DFT results

LaRuIn(10-10) (P-62m), 19.3 Å slab by DFT-r2SCAN → mean nearest-neighbour (NN) spacing 2.752 Å, film thickness (nucleus to nucleus) 18.64 Å, minimum nearest-neighbour distance 2.481 Å
ordered YTe0.5Se0.5(110) (P4mm), 8.7 Å slab by DFT-r2SCAN → calculated band gap 0.00 eV
CaSn2Bi2 (Cmcm), neutral native Bi interstitial (Bi_i), supercell size: 30 atoms, reference: pure elements by DFT-PBEsol → ΔEf 1.16 eV
Sr3CoPtO6 (R-3c), Fe at the Co position (Fe_Co), 1 of 4 replaced by r²SCAN+rVV10 → total magnetization of the cell 13 μB
Sr3In3Sn2GeH3 (R3) by PET-OMAD-S+D3(BJ) (machine-learned potential) → volume per atom 21.6 A^3/atom
Cd2HgSSe2(010) (Cmc2_1), 3.7 Å slab by SevenNet-l3i5 (machine-learned potential) → specific surface energy 0.16 J m⁻²
V6Mo2Mn(010) (C2/m), 6.4 Å slab by r²SCAN+rVV10 → electron work function 4.98 eV
ordered Nb3Al0.5Ga0.5 (Pm-3) by WC → DOS near EF (about ±0.4 eV) 1.282 states/eV per atom
La2Rh(11-20) (R-3m), 4.2 Å slab by DFT-PBEsol → DOS near EF (about ±0.2 eV) 1.433 states/eV per atom
Y4FeGa12 (Im-3m), neutral Y vacancy, 34-atom cell by DFT-HSE06 (remark: doubtful) → DOS near EF (about ±0.4 eV) 0.281 states/eV per atom, total magnetization of the cell 5.113 μB
NbTi2C3 (P-3m1), (10-10) surface, 8.0 Å film by DFT-PBEsol → DOS near EF (about ±0.2 eV) 0.328 states/eV per atom
Ta5NbMo6 (Immm), neutral B at an interstitial site (B_i), supercell size: 24 atoms, reference: pure elements by PET-OMAD-S (machine-learned potential) → ΔEf 0.92 eV
wurtzstannite Cu2HgGeS4, Ga at the Ge position (Ga_Ge), 1 of 4 replaced by DFT-HSE06 → calculated energy gap between occupied and unoccupied states 0.000 eV
Sc4RuCu2Zn (R-3m), neutral Cu antisite on the Ru site (Cu_Ru), supercell size: 32 atoms, reference: pure elements by r²SCAN+rVV10 → ΔEf 0.82 eV
Bi2Si3O9 (P6_3/m), Sb at the Bi position (Sb_Bi), 1 of 4 replaced by DFT-HSE06 → calculated largest energy gap near the Fermi level 5.328 eV, calculated energy gap between occupied and unoccupied states 5.328 eV
LaCu2Zn4 (I4/mmm) by DFT-PBEsol → DOS near EF (about ±0.4 eV) 0.306 states/eV per atom
Mg3La3PdIn2(10-10) (P-62m), 19.8 Å slab by DFT-PBEsol → electron work function 3.08 eV
Mg6RhIn2 (P31m) by DFT-HSE06 (remark: doubtful) → DOS near EF (about ±0.4 eV) 0.322 states/eV per atom
K2FeRuO6 (R3m) by DFT-r2SCAN → volume per atom 13.6 A^3/atom
Cd2SnGeAs4 (I-42m) by r²SCAN+D3(BJ)-ATM (remark: doubtful: it includes the strain energy of another functional's geometry) → formation energy -0.12 eV atom⁻¹
NiSi2, (311) surface slab, approximately 15 Å thick by DFT-HSE06 → electron work function 5.01 eV
Ni3Cu (P4/mmm), (110) surface, 8.7 Å film by DFT-r2SCAN → magnetic moment per atom 0.53 μB per atom
Cs2GeF2Cl4 (I4/mmm), Ga substituting for Ge, 1 in 4 by TASK (remark: doubtful) → total magnetization of the cell 0.274 μB, maximum spin magnetic moment on a single atom 0.048 μB
Nb2Fe(100) (I4/mmm), 7.8 Å slab by DFT-r2SCAN → mean nearest-neighbour (NN) spacing 2.623 Å, film thickness (nucleus to nucleus) 6.161 Å, minimum nearest-neighbour distance 2.592 Å